Compound, Symmetry, System, Theory, Remark, ΔEf [eV]
SrRuIrO6, P312, "neutral H interstitial, 27-atom cell, from the pure elements", r2SCAN, doubtful, -0.8